{"compound": "a-InGaZnO4 obtained at a quenching rate of 3 K ps⁻¹", "system": "O atom (bonded to 1 In and 3 Zn at 1.94 to 2.11 Å), defect-free, quenched sample 7", "method": "DFT (r2SCAN)", "remark": "such values missed their lab check; a learned potential made the glass", "quadrupole coupling C_Q of ¹⁷O [MHz]": -1.86, "field-gradient asymmetry η": 0.53}